Simulation summary

DFT (r2SCAN) run on hexagonal Nb₂AuAl₃(11-20) slab (P6₃/mmc, No. 194) finished: WF = 4.51 eV
DFT-PBEsol run on cubic MgNi₃C(111) slab (Pm-3m, No. 221), no spin finished: WF = 4.71 eV
DFT (r2SCAN) run on monoclinic YZrNi₂(100) slab (P2₁/m, No. 11), no spin finished: WF = 3.19 eV
DFT (r2SCAN) run on orthorhombic V₂Cr₂C₃(130) slab (Cmcm, No. 63) finished: WF = 4.34 eV